First-principles data

[HSE06 (partly with r2SCAN force constants) + T-matrix and Boltzmann transport] 4H-silicon carbide (space group P6_3mc), Y atom occupying a C lattice site (YC), 4H structure, Y displaced from the quasi-cubic C site on relaxation, defect charge +2, 1 unpaired spin, no electron-phonon scattering, orientational average (remark: the same calculation in r2SCAN missed its lab check on dopants that give free carriers; the defect's scattering is probably a little low; leaves out scattering by the defect's spin or reorientation; from a small supercell, whose images affect the defect strongly): defect density threshold for 10% suppression of κph at T = 300 K = 1.1e+18 cm^-3, defect density threshold for 50% suppression of κph at T = 300 K = 1.8e+19 cm^-3
[PBEsol (partly with r2SCAN force constants) + T-matrix and Boltzmann transport] beta-gallium(III) oxide, Cr atom occupying a Ga lattice site (CrGa), octahedral Ga site, neutral, 3 unpaired electrons, averaged over directions (remark: the same calculation in r2SCAN missed its lab check; leaves out scattering by the defect's spin or reorientation): defect density threshold for 10% suppression of κph at T = 300 K = 4.8e+20 cm^-3
[PBEsol (partly with r2SCAN force constants) + T-matrix and Boltzmann transport] C (space group Fd-3m), Sb on C's site, neutral, 1 unpaired electron (remark: the same calculation in r2SCAN missed its lab check; leaves out scattering by the defect's spin or reorientation; rough, as its electronic state depends on the k-points; the force constants are rough; sensitive to a small gap between the defect's levels): defect density threshold for 10% suppression of κph at T = 300 K = 1e+18 cm^-3, defect density threshold for 50% suppression of κph at T = 300 K = 1.7e+19 cm^-3
[HSE06 (partly with r2SCAN force constants) + T-matrix and Boltzmann transport] zinc-blende AlAs (space group F-43m), interstitial H, charge -1, no free-carrier scattering (remark: the same calculation in r2SCAN missed its lab check on dopants that give free carriers; the defect's scattering is probably a little low): defect density threshold for 10% suppression of κph at T = 300 K = 4e+18 cm^-3, defect density threshold for 50% suppression of κph at T = 300 K = 5.8e+19 cm^-3